Compound & Space group & Functional & E$_f$ [eV per atom] \\
\hline
B$_3$Nb$_5$ & Cmcm & r2SCAN & -0.6 \\